DFT results

Compound, Symmetry, Case, Functional, ²³Na NQCC [MHz], N↑ − N↓ in the atom's Voronoi cell [electrons]
wurtzite zinc(II) oxide, P63mc, "Na_Zn–Cu_Zn, charge -1, spin 1/2, about Cs symmetry, nucleus: Na with 4 O at 2.18 to 2.22 Å, part of the defect, 3.11 Å from the atom with the most spin", r²SCAN on HSE06 geometries, -0.45, 0.001
MgO, Fm-3m, "Na on Mg's site next to Ti on Mg's site, charge 0, spin 1/2, about Cs symmetry, nucleus: Na with 6 O at 2.19 to 2.24 Å, part of the defect, 2.97 Å from the atom with the most spin", DFT-HSE06, -0.47, 0.001